| formula | space group | system | functional | calculated direct band gap [eV] | lab value |
|---|---|---|---|---|---|
| NaCaCdInBr6 | R3 | - | HSE06 | 3.581 | - |
| In₂Al₂Sb₃As | P-4m2 | - | HSE06 | 1.012 | - |
| MgZnSSe | P-4m2 | +1% biaxial strain in the (001) plane | HSE06 | 3.210 | - |
| Ba₄Po₃S | Pm-3m | - | MGGAC | 2.258 | - |
| CdMg3S4 | Pmm2 | - | SG4 | 2.546 | - |
| Sc₂S₃ | P-3m1 | - | LDA | 2.116 | Sc2S3 (Fddd): band gap 2.78 eV |
| Ag₂B₂TeS₂Se | C2 | - | HSE06 | 2.303 | - |
| Na₂RbPS₄ | I-42m | - | WC | 2.597 | - |
| Na₄BaAs₂ | R-3m | - | GW (G₀W₀@PBEsol) | 1.226 | - |
| PbCdSnS₃ | P3m1 | - | HSE06 | 0.842 | - |
| HgZnTe₂ | Pmc2₁ | - | SCAN0 | 1.666 | - |
| Cd₂OSe | I-42d | - | HSE06 | 0.833 | - |